Relaxed structures from a DFT study of interstitial H near the interface of SiO2 on GaN(1-100)

They can include metastable forms and reference structures, such as a clean host or a free molecule. Learned potentials proposed many of the starting structures, and made any amorphous part.

A periodic cell (Ga160H9N160O140Si70, net moment 1 μB), relaxed in HSE06:
539
Lattice="12.7344 10.3688 0 -12.7344 10.3688 0 -0.7418 0.9081 25.2844" pbc="T T T"
N -1.839 4.703 0.423
N -1.839 15.072 0.423
Ga -1.829 2.729 0.6
N 4.574 4.837 0.636
Ga 1.393 8.046 0.609
N -11.272 10.037 0.608
N 1.463 10.037 0.608
Ga -1.829 13.098 0.6
N 4.575 15.206 0.636
Ga 1.393 18.415 0.609
Ga 1.405 2.795 0.694
N -5.02 4.61 0.704
N 1.397 4.748 0.677
Ga -1.801 7.936 0.658
Ga -4.996 8.018 0.702
Ga 7.738 8.018 0.702
N -1.882 9.89 0.652
N 10.852 9.89 0.653
Ga 1.405 13.164 0.694
N -5.02 14.979 0.704
N 1.397 15.117 0.677
Ga -1.801 18.305 0.658
Ga -8.183 8.056 0.809
Ga 4.551 8.056 0.808
N -8.113 10.011 0.834
N 4.622 10.011 0.834
Ga -8.141 13.248 0.809
Ga 4.594 13.248 0.809
N -5.037 9.987 0.911
N 7.697 9.987 0.91
Ga -5.003 13.066 0.946
Ga 7.732 13.066 0.946
Ga -0.215 0.239 1.502
Ga -3.395 5.364 1.548
Ga -0.251 5.425 1.476
Ga -0.214 10.608 1.501
Ga -3.395 15.732 1.547
Ga -0.251 15.794 1.475
N -0.223 2.189 1.579
Ga 2.969 5.48 1.599
N -3.391 7.312 1.63
N -0.184 7.378 1.592
N -0.223 12.558 1.579
Ga 2.969 15.849 1.599
N -3.391 17.681 1.63
N -0.184 17.747 1.592
Ga -6.563 5.425 1.655
Ga 6.171 5.425 1.655
N -6.575 7.369 1.69
N 2.92 7.422 1.676
N 6.159 7.369 1.69
Ga -3.387 10.581 1.726
Ga 9.347 10.581 1.726
Ga -9.748 10.651 1.696
Ga 2.987 10.651 1.696
N -3.33 12.526 1.728
N 9.404 12.526 1.728
N -9.752 12.602 1.689
N 2.983 12.602 1.689
N 2.92 17.791 1.676
Ga -6.587 10.636 1.841
Ga 6.147 10.636 1.841
N -6.621 12.575 1.837
N 6.113 12.575 1.837
Ga -0.224 2.824 3.418
N -3.386 4.775 3.42
N -0.229 4.787 3.353
N 2.972 4.811 3.438
Ga -0.202 8.007 3.427
N -0.206 9.972 3.378
Ga -0.224 13.192 3.418
N -3.386 15.144 3.42
N -0.229 15.156 3.353
N 2.972 15.18 3.438
Ga -0.202 18.376 3.427
N -0.206 20.341 3.378
Ga -3.362 2.822 3.523
Ga 2.968 2.854 3.507
Ga -9.793 8.025 3.504
Ga -6.576 7.999 3.527
Ga -3.383 7.971 3.468
Ga 2.942 8.025 3.504
Ga 6.159 7.999 3.527
Ga 9.351 7.971 3.468
N -3.382 9.929 3.527
N 9.352 9.929 3.527
N -9.768 9.982 3.503
N 2.966 9.983 3.503
Ga -3.362 13.191 3.522
Ga 2.968 13.223 3.507
N -6.581 15.171 3.496
N 6.154 15.171 3.496
N -6.586 9.949 3.613
N 6.149 9.949 3.613
Ga -6.585 13.221 3.61
Ga 6.15 13.221 3.61
Ga -1.788 5.419 4.348
Ga 1.352 5.429 4.342
Ga -1.788 15.788 4.348
Ga 1.352 15.798 4.342
N -1.773 2.181 4.412
N 1.357 2.206 4.381
Ga -4.965 5.422 4.392
Ga 4.548 5.443 4.403
N -8.194 7.388 4.426
N -4.971 7.366 4.422
N -1.777 7.369 4.39
N 1.356 7.38 4.415
N 4.54 7.388 4.426
N 7.764 7.366 4.422
Ga -11.381 10.618 4.373
Ga -1.771 10.592 4.382
Ga 1.353 10.618 4.373
Ga 10.963 10.592 4.382
N -1.773 12.55 4.412
N -4.959 12.556 4.449
N 1.357 12.575 4.381
N 7.776 12.556 4.449
Ga -4.965 15.791 4.392
Ga 4.548 15.811 4.403
N -1.777 17.738 4.39
N 1.356 17.749 4.415
Ga -8.194 10.616 4.46
Ga -4.964 10.596 4.455
Ga 4.54 10.616 4.46
Ga 7.771 10.596 4.455
N -8.197 12.571 4.46
N 4.538 12.571 4.46
Ga -1.793 2.829 6.237
Ga 1.363 2.835 6.219
N -4.972 4.785 6.233
N -1.797 4.786 6.2
N 1.364 4.792 6.193
N 4.559 4.796 6.24
Ga -1.778 8.008 6.233
N -11.366 9.974 6.214
N -1.783 9.962 6.224
N 1.368 9.974 6.214
N 10.951 9.963 6.224
Ga -1.793 13.198 6.237
Ga 1.363 13.204 6.219
N -4.972 15.154 6.233
N -1.797 15.155 6.2
N 1.364 15.161 6.193
N 4.559 15.165 6.24
Ga -1.778 18.377 6.233
Ga -8.188 8.017 6.267
Ga -4.975 8.009 6.259
Ga 1.371 8.018 6.25
Ga 4.546 8.017 6.268
Ga 7.759 8.009 6.259
N -8.189 9.968 6.275
N -4.975 9.961 6.277
N 4.546 9.968 6.275
N 7.76 9.961 6.277
Ga -8.182 13.211 6.275
Ga -4.967 13.2 6.271
Ga 4.553 13.211 6.275
Ga 7.767 13.2 6.271
Ga 1.371 18.386 6.25
Ga -0.216 5.426 7.147
Ga 2.951 5.432 7.138
N -9.784 12.565 7.147
N 2.95 12.565 7.146
Ga -0.216 15.795 7.146
Ga 2.951 15.801 7.138
N -0.215 2.192 7.155
Ga -3.377 5.42 7.153
N -6.586 7.378 7.166
N -3.368 7.372 7.156
N -0.199 7.378 7.203
N 2.952 7.385 7.201
N 6.149 7.377 7.167
Ga -9.787 10.609 7.162
Ga -6.584 10.606 7.161
Ga -3.37 10.604 7.157
Ga -0.206 10.604 7.157
Ga 2.947 10.609 7.162
Ga 6.151 10.606 7.162
Ga 9.364 10.604 7.157
N -6.572 12.565 7.164
N -3.377 12.561 7.182
N -0.215 12.56 7.155
N 6.163 12.564 7.164
N 9.358 12.561 7.182
Ga -6.569 15.796 7.151
Ga -3.377 15.789 7.153
Ga 6.165 15.796 7.151
N -3.368 17.741 7.156
N -0.199 17.747 7.203
N 2.952 17.754 7.201
Ga -0.206 20.973 7.157
Ga -0.223 2.835 8.98
N -3.38 4.784 8.996
N -0.22 4.792 8.99
N 2.954 4.794 8.97
Ga -6.591 8.014 9.005
Ga -3.363 8.015 8.986
Ga 6.143 8.014 9.005
N -9.779 9.969 8.99
N -6.589 9.965 8.983
N -3.38 9.971 8.988
N -0.205 9.964 8.989
N 2.955 9.969 8.99
N 6.145 9.965 8.983
N 9.354 9.971 8.988
Ga -9.775 13.205 8.968
Ga -6.569 13.208 8.992
Ga -3.39 13.202 9.02
Ga -0.223 13.204 8.98
Ga 2.96 13.204 8.968
Ga 6.166 13.208 8.992
Ga 9.344 13.202 9.02
N -6.564 15.162 8.991
N -3.38 15.152 8.996
N -0.22 15.161 8.989
N 2.954 15.163 8.97
N 6.171 15.162 8.991
Ga -3.363 18.383 8.986
N -0.205 20.333 8.989
Ga -0.18 8.015 9.055
Ga 2.956 8.024 9.056
Ga -0.18 18.384 9.055
Ga 2.956 18.393 9.056
N -1.8 2.2 9.939
N 1.369 2.177 9.86
Ga -4.965 5.405 9.934
Ga -1.804 5.412 9.949
Ga 4.558 5.439 9.873
Ga 1.37 5.454 9.906
N -4.969 7.358 9.857
N -1.781 7.366 9.949
N 7.765 7.358 9.858
Ga -11.356 10.58 9.934
Ga -8.184 10.592 9.905
Ga -4.996 10.623 9.871
Ga -1.788 10.608 9.906
Ga 1.379 10.58 9.934
Ga 4.551 10.592 9.905
Ga 7.738 10.623 9.871
Ga 10.946 10.608 9.907
N 1.369 12.546 9.859
N -8.169 12.554 9.864
N -4.993 12.579 9.949
N -1.8 12.569 9.938
N 4.566 12.553 9.864
N 7.741 12.579 9.949
Ga -4.965 15.774 9.934
Ga -1.804 15.781 9.949
Ga 1.37 15.823 9.906
Ga 4.558 15.808 9.873
N -1.781 17.735 9.949
N -8.185 7.389 9.977
N 4.55 7.389 9.977
N 1.4 7.399 10.077
N 1.4 17.767 10.077
Ga 1.376 2.87 11.636
Ga -4.961 8.034 11.641
Ga 7.773 8.033 11.642
Ga 1.376 13.239 11.636
N 1.361 4.833 11.715
N 4.562 4.801 11.676
N -8.202 9.957 11.723
N -5.013 9.978 11.668
N -1.786 9.953 11.72
N 4.532 9.957 11.724
N 7.722 9.978 11.669
N 10.949 9.953 11.721
Ga -8.181 13.213 11.664
Ga 4.554 13.213 11.663
N 1.362 15.202 11.714
N 4.562 15.17 11.675
Ga -1.793 2.848 11.775
N -4.946 4.775 11.795
N -1.828 4.796 11.802
Ga -8.159 8.023 11.842
Ga -1.777 8.005 11.77
Ga 4.576 8.023 11.842
N -11.35 9.931 11.757
N 1.385 9.931 11.756
Ga -5.02 13.201 11.811
Ga -1.793 13.216 11.775
Ga 7.715 13.201 11.811
N -4.946 15.144 11.795
N -1.828 15.165 11.801
Ga -1.776 18.373 11.771
Ga 1.411 8.012 12.012
Ga 1.411 18.381 12.012
N -9.785 12.595 12.515
N 2.95 12.594 12.514
N -0.164 2.146 12.611
N -6.484 7.331 12.604
N 6.251 7.331 12.604
N -3.414 7.422 12.644
Ga -3.409 10.581 12.586
Ga 9.325 10.58 12.587
N -3.396 12.514 12.635
N -0.164 12.515 12.61
N 9.338 12.514 12.636
Ga -6.587 15.743 12.649
Ga 6.147 15.743 12.648
N -3.413 17.79 12.645
Ga -0.213 5.369 12.747
Ga 2.985 5.409 12.652
Ga -6.6 10.543 12.66
Ga -0.202 10.546 12.688
Ga 6.135 10.543 12.66
Ga -9.774 10.614 12.713
Ga 2.961 10.614 12.713
N -6.642 12.507 12.719
N 6.093 12.507 12.72
Ga -0.213 15.737 12.746
Ga 2.985 15.778 12.651
Ga -0.202 20.914 12.689
Ga -3.392 5.441 12.81
Ga -3.391 15.809 12.81
N -0.242 7.323 12.904
N -0.242 17.692 12.903
N 3.102 7.368 13.1
N 3.103 17.736 13.1
H -3.367 12.784 13.618
H 9.367 12.784 13.619
O 2.885 4.444 14.15
O 2.885 14.812 14.149
Si 0.04 2.762 14.241
O -0.184 4.34 14.246
Si -6.36 7.964 14.248
Si 6.374 7.964 14.248
Si -3.518 8.181 14.248
O -6.639 9.533 14.179
O 6.096 9.533 14.18
O -3.574 9.773 14.181
O 9.16 9.773 14.182
H -9.849 10.279 14.195
H 2.885 10.278 14.195
Si 0.04 13.13 14.24
Si -9.84 13.229 14.156
Si 2.895 13.228 14.156
O -0.182 14.709 14.245
O -6.746 14.771 14.175
O 5.987 14.772 14.174
Si -3.517 18.549 14.249
O -0.23 9.614 14.261
Si -6.979 13.202 14.325
Si 5.755 13.204 14.325
O -0.228 19.982 14.261
Si -0.587 8.079 14.508
Si -0.586 18.446 14.508
O -3.276 5.048 14.59
O -3.266 15.417 14.59
O 1.509 2.299 14.776
O -8.463 12.718 14.811
O 1.509 12.666 14.775
O 4.272 12.718 14.811
O -7.522 7.076 14.936
O 5.211 7.076 14.936
Si 3.635 7.482 14.88
O -4.905 7.602 14.882
O 7.829 7.601 14.883
O -2.131 7.757 14.931
Si 3.637 17.849 14.88
O -2.13 18.127 14.932
O -1.081 1.935 15.055
O -1.08 12.303 15.054
O -6.073 12.521 15.439
O 6.663 12.526 15.441
O -9.041 8.912 15.679
O 3.694 8.914 15.679
O 2.848 6.451 15.836
O 0.157 7.393 15.756
O 2.854 16.817 15.836
O 0.16 17.757 15.753
Si -3.381 4.724 16.16
Si -3.374 15.09 16.159
O -4.84 4.146 16.504
O -4.833 14.506 16.494
Si -1.369 2.311 16.595
O -2.353 3.556 16.592
Si -1.364 12.678 16.595
O -2.345 13.926 16.595
Si -5.467 13.079 16.821
Si 7.262 13.086 16.826
O -4.488 11.862 17.146
O 8.24 11.869 17.155
O 0.028 2.732 17.269
O -3.135 5.882 17.257
Si -8.837 9.16 17.285
Si 3.894 9.162 17.285
O 0.035 13.096 17.268
O -3.138 16.248 17.259
Si 0.092 7.591 17.375
O -1.959 11.416 17.402
O 10.77 11.418 17.401
Si 0.097 17.953 17.372
Si 2.778 6.417 17.465
Si 2.787 16.783 17.466
O 0.398 9.163 17.588
O -9.942 10.288 17.645
O 2.791 10.292 17.645
O 0.4 19.526 17.584
O 1.238 6.587 17.923
O 1.247 16.953 17.922
H 6.393 6.303 18.007
O -9.104 7.705 17.958
O 3.62 7.709 17.958
O -7.453 9.629 18.006
O 5.28 9.627 18.007
O 3.408 5.098 18.145
O -6.431 13.343 18.071
O 6.292 13.346 18.073
O 3.416 15.465 18.147
O -1.258 7.291 18.185
Si -3.369 11.46 18.194
Si 9.362 11.465 18.197
O -1.251 17.649 18.182
Si -11.293 9.985 18.482
Si 1.442 9.989 18.485
Si -2.622 6.551 18.627
Si -2.618 16.918 18.627
Si 0.436 2.505 18.812
O -3.698 10.038 18.8
O 9.035 10.044 18.804
Si 0.437 12.876 18.813
O 1.654 3.455 19.122
O -3.795 7.53 19.141
O -11.922 11.333 19.057
O 0.817 11.337 19.065
O 1.651 13.831 19.123
O -3.784 17.904 19.142
Si 3.104 4.039 19.341
O -3.311 12.615 19.326
O 9.426 12.62 19.329
Si 3.104 14.409 19.344
O -8.571 13.206 19.394
O 4.158 13.202 19.403
Si -6.99 12.947 19.523
Si 5.741 12.945 19.526
Si -7.106 9.864 19.599
Si 5.63 9.861 19.599
O 1.848 9.012 19.679
O 1.847 19.378 19.678
O -0.773 2.94 19.767
Si -4.178 8.92 19.84
Si 8.558 8.922 19.842
O -6.692 11.404 19.831
O 6.042 11.402 19.83
O -0.777 13.309 19.763
O -2.304 5.621 19.938
O -2.302 15.987 19.939
O -5.792 9.004 20.045
O 6.944 9.002 20.044
Si -2.131 2.405 20.431
Si -2.133 12.772 20.428
O -8.421 9.587 20.523
O 4.316 9.582 20.525
O -6.334 13.797 20.742
O 6.4 13.794 20.744
O 3.118 4.707 20.801
Si -9.812 8.795 20.842
Si 2.923 8.794 20.843
O 3.116 15.079 20.802
O 3.331 7.257 20.933
O 3.335 17.629 20.935
O -1.84 11.293 20.967
O 10.894 11.294 20.97
O -4.567 5.337 21.163
O 5.479 5.822 21.234
O -3.31 9.115 21.21
O 9.424 9.117 21.213
O -4.567 15.708 21.162
O 5.48 16.189 21.23
Si -2.967 5.092 21.327
Si -2.968 15.459 21.327
O -2.635 3.513 21.483
Si 3.882 5.899 21.534
O -2.639 13.879 21.48
Si -6.039 15.163 21.547
Si 6.696 15.161 21.547
Si 3.884 16.269 21.534
O -0.676 9 21.781
Si -2.021 9.922 21.796
O -0.676 19.369 21.782
Si -2.021 20.292 21.799
O -10.674 9.173 22.143
O 2.06 9.171 22.144
O -2.388 5.77 22.715
O -2.389 16.136 22.715
Si 0.583 9.302 22.794
Si 0.583 19.672 22.794
O 3.486 5.795 23.111
O -12.421 10.886 23.125
O 0.313 10.885 23.125
O 3.489 16.164 23.111
O -6.023 15.052 23.17
O 6.709 15.052 23.171
O -2.212 10.427 23.312
O 10.523 10.426 23.315
O -4.524 11.045 23.837
O 8.211 11.045 23.837
O -7.308 11.074 23.899
O 5.427 11.074 23.898
O -10.106 11.265 23.858
O 2.629 11.265 23.857
O -4.461 6.608 23.959
O -4.461 16.977 23.96
Si -2.856 6.466 24.111
O -7.102 6.816 24.14
O 5.631 6.815 24.139
Si -2.856 16.834 24.111
O 0.555 8.441 24.155
O 0.556 18.811 24.155
Si -5.832 5.855 24.258
Si -2.991 11.404 24.294
Si 9.744 11.404 24.295
Si -11.638 11.663 24.271
Si 1.096 11.662 24.271
Si -5.831 16.223 24.258
O -2.646 2.597 24.375
O 0.789 2.855 24.377
Si 4.041 6.619 24.373
O -2.292 7.922 24.381
O -2.646 12.966 24.375
O 0.789 13.223 24.376
Si 4.042 16.989 24.374
O -2.291 18.289 24.381
O -9.253 8.097 24.528
O 3.481 8.097 24.528
H -5.696 8.732 24.472
H 7.037 8.732 24.472
Si -8.704 11.672 24.511
Si 4.031 11.672 24.511
Si -5.875 11.539 24.553
Si 6.86 11.539 24.553
O -8.658 13.264 24.554
O 4.076 13.264 24.554
O -5.786 13.11 24.668
O 6.949 13.111 24.668
H 0.687 5.99 24.996
H 0.687 16.359 24.996
